NbAlPbLaO₆ (space group F4̄3m, no. 216) was studied in MACE-MPA-0 (machine-learned potential), where its formation energy equals -2.69 eV per atom.